Simulation summary

Crystal & Symmetry & Case & Method & Result \\
\hline
Ag2BaSbAs & I4mm, #107 & superlattice with 3/3 periodicity & r2SCAN & DOS near E_F (about ±0.4 eV) 0.314 states/eV per atom \\
NiVGe & P-6m2, #187 & - & PBEsol & DOS near E_F (about ±0.4 eV) 1.067 states/eV per atom \\
RhCoCr6 & Pm-3, #200 & superlattice with 1/1 periodicity & PBEsol & DOS near E_F (about ±0.4 eV) 1.369 states/eV per atom; spin polarization around the Fermi energy 0.39 %; largest on-site spin moment 0.672 μ_B \\
W3Ge & Pm-3n, #223 & - & r²SCAN-L & DOS near E_F (about ±0.4 eV) 0.467 states/eV per atom \\
SnCu2Zr2SiP2 & P-4m2, #115 & - & r2SCAN & DOS near E_F (about ±0.4 eV) 0.178 states/eV per atom \\
GaAlPtNiZr8 & P4, #75 & superlattice with 2/2 periodicity & HSE03 & DOS near E_F (about ±0.4 eV) 1.034 states/eV per atom \\
Ga2ZnLaGe & I4mm, #107 & - & MS1 & DOS near E_F (about ±0.4 eV) 0.364 states/eV per atom \\
fluorite-type Al2Pt & - & - & r2SCAN & DOS near E_F (about ±0.4 eV) 0.377 states/eV per atom; G_H 44.33 GPa; VRH Young's modulus 120.4 GPa; elastic constant C11 191.4 GPa; elastic constant C12 117.1 GPa; elastic constant C44 49.89 GPa \\
In2AuAg & P2_1/c, #14 & superlattice with 2/2 periodicity & LDA & DOS near E_F (about ±0.4 eV) 0.330 states/eV per atom \\
HfScN2 & P4/mmm, #123 & - & AM05 & DOS near E_F (about ±0.4 eV) 0.215 states/eV per atom \\
TiSeS & R3m & 2 + 2 superlattice & GFN1-xTB (tight binding) & DOS near E_F (about ±0.4 eV) 1.698 states/eV per atom \\
Sc6In2CN & P4/mmm & 2 + 2 superlattice & PBEsol & DOS near E_F (about ±0.4 eV) 0.365 states/eV per atom \\
InAlPd6 & R-3m, #166 & superlattice with 2/2 periodicity & HSE06 & DOS near E_F (about ±0.4 eV) 0.553 states/eV per atom \\
In2Mg4CaSrO2 & P4/mmm, #123 & superlattice with 1/1 periodicity & PBEsol+D3(BJ) & DOS near E_F (about ±0.4 eV) 0.341 states/eV per atom \\
Sr2FeRuO6 & Fm-3m & - & OFR2 & DOS near E_F (about ±0.4 eV) 0.639 states/eV per atom; spin polarization around the Fermi energy 25.85 %; largest on-site spin moment 3.795 μ_B \\
Rh4CuAl3 & Pmmm & - & PBEsol & DOS near E_F (about ±0.4 eV) 0.414 states/eV per atom \\
GaGd3O & Pm-3m, #221 & - & r2SCAN & DOS near E_F (about ±0.4 eV) 0.603 states/eV per atom; spin polarization around the Fermi energy 23.83 %; largest on-site spin moment 6.986 μ_B \\
ZnMgSrBaN & Pmm2, #25 & superlattice with 2/2 periodicity & PBEsol & DOS near E_F (about ±0.4 eV) 0.626 states/eV per atom \\
Pd2Pt2Mo & C2/m, #12 & - & WC & DOS near E_F (about ±0.4 eV) 0.822 states/eV per atom \\
Sc3PS2 & Immm, #71 & - & r2SCAN & DOS near E_F (about ±0.4 eV) 0.423 states/eV per atom \\
Al2Co2SiGe & P4/nmm, #129 & superlattice with 2/2 periodicity & SOGGA11 & DOS near E_F (about ±0.4 eV) 0.582 states/eV per atom \\
RuAlTi & Pmmm, #47 & superlattice with 1/1 periodicity & WC & DOS near E_F (about ±0.4 eV) 0.752 states/eV per atom \\
MgCaSrBa & Pm, #6 & superlattice with 2/2 periodicity & PBEsol & DOS near E_F (about ±0.4 eV) 1.196 states/eV per atom; G_H 5.59 GPa; VRH Young's modulus 14.94 GPa; Poisson's ratio (Hill) 0.335; longitudinal wave velocity of the polycrystalline aggregate 2.833 km/s; polycrystalline shear wave velocity 1.410 km/s \\
Ti10VCr & P-62m & 1 + 1 superlattice & revTPSS & DOS near E_F (about ±0.4 eV) 1.411 states/eV per atom; spin polarization around the Fermi energy 12.06 %; largest on-site spin moment 2.705 μ_B \\